DFT results

| formula | case | method | remark | result |
|---|---|---|---|---|
| reaction Mo((CH3)3CN)2(N(CH3)2)* → Mo((CH3)3CN)2* + N(CH3)2* on Si-terminated hexagonal MoSi2(10-11) | - | harmonic transition-state theory on RPBE//rev-vdW-DF2 | - | log₁₀ of the forward rate constant kf (s⁻¹) at 200 °C 9.6; log₁₀ of the forward rate constant kf (s⁻¹) at 300 °C 10.2; log₁₀ of the forward rate constant kf (s⁻¹) at 400 °C 10.6; log10 of the reverse reaction rate per site in s⁻¹ at unit coverages and 300 °C 8.6 |
| the reaction Ir(C2H4)2(acac)* + H* → Ir(C2H4)2* + Hacac* on Ir(111) | Hacac: acetylacetone (enol), acac: acetylacetonate | harmonic transition-state theory on rev-vdW-DF2 | this method missed its lab check on barriers; only an estimate, as no saddle converged | log10 of the forward reaction rate per site in s⁻¹ at unit coverages and 200 °C 10.7; log10 of the forward reaction rate per site in s⁻¹ at unit coverages and 300 °C 11.3; log10 of the forward reaction rate per site in s⁻¹ at unit coverages and 400 °C 11.7; log10 of the reverse reaction rate per site in s⁻¹ at unit coverages and 300 °C 7.3 |
| the reaction CH3C(CH2)N* → CH3CN* + CH2* on Si-terminated CoSi2(111) | - | harmonic transition-state theory on rev-vdW-DF2 | this method missed its lab check on barriers | log₁₀ of the forward rate constant kf (s⁻¹) at 200 °C -3.3; log₁₀ of the forward rate constant kf (s⁻¹) at 300 °C -0.5; log₁₀ of the forward rate constant kf (s⁻¹) at 400 °C 1.5; log10 of the reverse reaction rate per site in s⁻¹ at unit coverages and 300 °C 5.4 |
| fragmentation of surface-bound CCHCHC into surface-bound CHCHC and a carbon adatom on the silicon-terminated (021) face of C49 TiSi2 (axes chosen so that a < c < b) | - | harmonic transition-state theory on rev-vdW-DF2 | this method missed its lab check on barriers | log₁₀ of the forward rate constant kf (s⁻¹) at 200 °C -1.1; log₁₀ of the forward rate constant kf (s⁻¹) at 300 °C 1.4; log₁₀ of the forward rate constant kf (s⁻¹) at 400 °C 3.2; log10 of the reverse reaction rate per site in s⁻¹ at unit coverages and 300 °C -2.8 |
| reaction Mo(C6H6)2* → Mo(cyclo[CCHCHCHCHCH])(C6H6)* + H* on Mo(110) | - | harmonic transition-state theory on optB88-vdW//rev-vdW-DF2 | the same calculation in rev-vdW-DF2 missed its lab check on barriers | log₁₀ of the forward rate constant kf (s⁻¹) at 200 °C 7.4; log₁₀ of the forward rate constant kf (s⁻¹) at 300 °C 8.5; log₁₀ of the forward rate constant kf (s⁻¹) at 400 °C 9.2; log10 of the reverse reaction rate per site in s⁻¹ at unit coverages and 300 °C -22.5; log10 of the reaction probability per gas-surface collision at 300 °C 0.0 |
| decomposition of adsorbed Mo(NH3)F3 to adsorbed MoF3 and NH3 over the Mo/N-terminated (001) surface of β-Mo2N | - | harmonic transition-state theory on RPBE//rev-vdW-DF2 | - | log₁₀ of the forward rate constant kf (s⁻¹) at 200 °C 1.8; log₁₀ of the forward rate constant kf (s⁻¹) at 300 °C 3.7; log₁₀ of the forward rate constant kf (s⁻¹) at 400 °C 5.0 |
| H loss from SiH3I* to give SiH2I* and H* on the Si-terminated (210) facet of TiSi (axis convention b < c < a) | - | harmonic transition-state theory on optB88-vdW//rev-vdW-DF2 | the same calculation in rev-vdW-DF2 missed its lab check on barriers; it probably has a faster way to split | log₁₀ of the forward rate constant kf (s⁻¹) at 200 °C 11.7; log₁₀ of the forward rate constant kf (s⁻¹) at 300 °C 12.0; log₁₀ of the forward rate constant kf (s⁻¹) at 400 °C 12.2; log10 of the reverse reaction rate per site in s⁻¹ at unit coverages and 300 °C 11.7; log10 of the reaction probability per gas-surface collision at 300 °C 0.0 |
| SiH3I* ⟶ SiH2I* + H* dissociation on the mixed Ru/Si-terminated (110) facet of RuSi (CsCl type) | - | harmonic transition-state theory on r²SCAN+rVV10//rev-vdW-DF2 | the same calculation in rev-vdW-DF2 missed its lab check on barriers; a pose with a barely broken bond is lower; it probably has a faster way to split | log₁₀ of the forward rate constant kf (s⁻¹) at 200 °C 9.7; log₁₀ of the forward rate constant kf (s⁻¹) at 300 °C 10.3; log₁₀ of the forward rate constant kf (s⁻¹) at 400 °C 10.8 |
| NbF3* → NbF2* + F* on the Si-terminated NbSi2(10-12) surface | - | harmonic transition-state theory on RPBE//rev-vdW-DF2 | the surface itself rearranges; no saddle, as the path falls straight to the products | log₁₀ of the forward rate constant kf (s⁻¹) at 200 °C 12.6; log₁₀ of the forward rate constant kf (s⁻¹) at 300 °C 12.6; log₁₀ of the forward rate constant kf (s⁻¹) at 400 °C 12.6; log10 of the reverse reaction rate per site in s⁻¹ at unit coverages and 300 °C 10.5 |
| CH3CH2CH2CH2(ads) → CH3CH2CH2CH(ads) + H(ads) on TiN(100) with mixed N/Ti termination | - | harmonic transition-state theory on optB88-vdW//rev-vdW-DF2 | the same calculation in rev-vdW-DF2 missed its lab check on barriers | log₁₀ of the forward rate constant kf (s⁻¹) at 200 °C -8.4; log₁₀ of the forward rate constant kf (s⁻¹) at 300 °C -4.7; log₁₀ of the forward rate constant kf (s⁻¹) at 400 °C -2.1; log10 of the reverse reaction rate per site in s⁻¹ at unit coverages and 300 °C 7.1 |
| the reaction Rh(CH3NC(CH3)NCH2)* → Rh* + CH3NC(CH3)NCH2* on Al/Rh-terminated RhAl(110) | - | harmonic transition-state theory on optB88-vdW//rev-vdW-DF2 | the same calculation in rev-vdW-DF2 missed its lab check on barriers; an earlier saddle may be higher | log₁₀ of the forward rate constant kf (s⁻¹) at 200 °C 8.8; log₁₀ of the forward rate constant kf (s⁻¹) at 300 °C 9.4; log₁₀ of the forward rate constant kf (s⁻¹) at 400 °C 9.8; log10 of the reverse reaction rate per site in s⁻¹ at unit coverages and 300 °C 9.3 |
| Zn(C2H5)_ads + RhF6_ads → Zn(C2H5)F_ads + RhF5_ads over Rh(111) | - | harmonic transition-state theory on optB88-vdW//rev-vdW-DF2 | the same calculation in rev-vdW-DF2 missed its lab check on barriers; the saddle is only one stage's, and another may be higher; DFT didn't follow the whole path | log10 of the forward reaction rate per site in s⁻¹ at unit coverages and 200 °C 13.0; log10 of the forward reaction rate per site in s⁻¹ at unit coverages and 300 °C 13.1; log10 of the forward reaction rate per site in s⁻¹ at unit coverages and 400 °C 13.1 |
| cyclo[CH2CH2CHCHCH]* → CpH* + H* on Si-terminated TaSi2(10-12) | - | harmonic transition-state theory on rev-vdW-DF2 | this method missed its lab check on barriers | log₁₀ of the forward rate constant kf (s⁻¹) at 200 °C 4.0; log₁₀ of the forward rate constant kf (s⁻¹) at 300 °C 5.7; log₁₀ of the forward rate constant kf (s⁻¹) at 400 °C 6.9; log10 of the reverse reaction rate per site in s⁻¹ at unit coverages and 300 °C 6.9 |
| the reaction CH2C(CH)CH2* + O* → CH2C(C)CH2* + OH* on Ru(10-15) | - | harmonic transition-state theory on r²SCAN+rVV10//rev-vdW-DF2 | the same calculation in rev-vdW-DF2 missed its lab check on barriers | log10 of the forward reaction rate per site in s⁻¹ at unit coverages and 200 °C -4.0; log10 of the forward reaction rate per site in s⁻¹ at unit coverages and 300 °C -1.0; log10 of the forward reaction rate per site in s⁻¹ at unit coverages and 400 °C 1.2; log10 of the reverse reaction rate per site in s⁻¹ at unit coverages and 300 °C -4.1 |
| surface reaction RhF3* → RhF2* + F* on the Si-terminated MnP-type RhSi(011) surface (axes b < a < c) | - | harmonic transition-state theory on RPBE//rev-vdW-DF2 | a reactant or product has no intact minimum; further bonds break past the saddle | log₁₀ of the forward rate constant kf (s⁻¹) at 200 °C 12.9; log₁₀ of the forward rate constant kf (s⁻¹) at 300 °C 13.0; log₁₀ of the forward rate constant kf (s⁻¹) at 400 °C 13.0 |
| the reaction AlH3Br* → AlH2Br* + H* on Al-terminated Al3Ti(110) | - | harmonic transition-state theory on r²SCAN+rVV10//rev-vdW-DF2 | the same calculation in rev-vdW-DF2 missed its lab check on barriers | log₁₀ of the forward rate constant kf (s⁻¹) at 200 °C 12.2; log₁₀ of the forward rate constant kf (s⁻¹) at 300 °C 12.4; log₁₀ of the forward rate constant kf (s⁻¹) at 400 °C 12.6; log10 of the reverse reaction rate per site in s⁻¹ at unit coverages and 300 °C 11.7 |